MoSe2: monolayer MoSe2 with 1 Mo, 1 Ti and 1 H added, structure 24260a by PBEsol -> energy difference ΔE with respect to the starting configuration -0.91 eV
Si: silicon with 1 As and 3 Si added, in charge state +2, structure 86823c by r2SCAN meta-GGA -> energy difference ΔE with respect to the starting configuration -0.89 eV
TiN: the TiN(001) surface with 1 Al and 2 H added, structure b25918 by PBEsol -> energy difference ΔE with respect to the starting configuration -0.11 eV
SiC: 4H-SiC with 3 C and 1 O added, and 2 Si removed, structure 93a7b8 by PBEsol -> energy difference ΔE with respect to the starting configuration -6.58 eV
MoS2: monolayer MoS2 with 2 Mo and 1 Pd added, structure 3610f2 by PBEsol -> energy difference ΔE with respect to the starting configuration 2.50 eV
Al2O3: α-Al2O3 with 1 C, 1 N and 1 H added, and 1 Al removed, in charge state −1, structure ead434 by PBEsol -> energy difference ΔE with respect to the starting configuration -0.89 eV
GaN: GaN with 1 Al and 2 H added, and 1 Ga removed, in charge state +2, structure ab38fd by PBEsol -> energy difference ΔE with respect to the starting configuration -0.03 eV
AlN: AlN with 1 Sc and 2 H added, and 1 Al removed, in charge state +2, structure 0d644b by r2SCAN meta-GGA -> energy difference ΔE with respect to the starting configuration -0.37 eV
Ge: germanium with 4 O and 1 Sn added, and 1 Ge removed, structure 41953c by PBEsol -> energy difference ΔE with respect to the starting configuration -0.10 eV
HfO2: the (−111) surface of monoclinic HfO2 with 2 F and 1 H added, structure cbed49 by PBEsol -> energy difference ΔE with respect to the starting configuration 0.13 eV
BN: monolayer hexagonal BN with 1 B, 1 F and 1 O added, and 2 N removed, structure 790e25 by PBEsol -> energy difference ΔE with respect to the starting configuration 0.00 eV
Cu: the Cu(111) surface with 2 Si and 2 H added, structure 59b7ce by PBEsol -> energy difference ΔE with respect to the starting configuration -1.19 eV
In2O3: In2O3 with 1 N and 2 H added, in charge state −1, structure 7d0199 by r2SCAN meta-GGA -> energy difference ΔE with respect to the starting configuration -1.86 eV
Ru: the Ru(0001) surface with 1 B and 2 C added, structure 90a29c by r2SCAN meta-GGA -> energy difference ΔE with respect to the starting configuration -0.53 eV
GaAs: the GaAs(110) surface with 1 O, 1 S and 2 H added, structure de0654 by PBEsol -> energy difference ΔE with respect to the starting configuration 0.01 eV
SiO2: α-quartz with 1 F, 2 Ge and 2 O added, and 2 Si removed, in charge state −1, structure f454bd by PBEsol -> energy difference ΔE with respect to the starting configuration -2.79 eV
WS2: monolayer WS2 with 1 O and 2 H added, and 2 W removed, structure 11471d by PBEsol -> energy difference ΔE with respect to the starting configuration 0.85 eV